Calculated properties

When a Na substitutional on Mg in rock-salt MgO (charge 0, spin 1/2, about Cs symmetry, nucleus: O with 5 Mg at 2.13 to 2.17 Å and 1 Na at 2.23 Å, with the most spin) is calculated with HSE (remark: HSE06, which gave the structure, may spread the hole too far; its structure isn't quite that of the measured centre), the ¹⁷O isotropic hyperfine coupling constant is -30.5 MHz, the A_dip(¹⁷O) (A∥ = A_iso + 2A_dip) is -85.3 MHz, the ¹⁷O quadrupole coupling constant is -10.7 MHz, the EFG asymmetry (Vxx − Vyy)/Vzz is 0.00, the local spin population from Voronoi analysis is 0.559 electrons and the Ns↑ − Ns↓ in the atom's PAW sphere is 0.008 electrons.
When a La substitutional on Hf in o-HfO2 (Pca21, #29) (charge 0, spin 1/2, about C1 symmetry, nucleus: O with 3 Hf at 2.04 to 2.14 Å, 4.55 Å from the atom with the most spin) is calculated with r²SCAN on HSE06 geometries (remark: a lower, rearranged state exists; the electron may be partly the host's own; in a test radical the isotropic part was over 25% off the all-electron value), the ¹⁷O isotropic hyperfine coupling constant is -4.13 MHz and the A_dip(¹⁷O) (A∥ = A_iso + 2A_dip) is -4.60 MHz.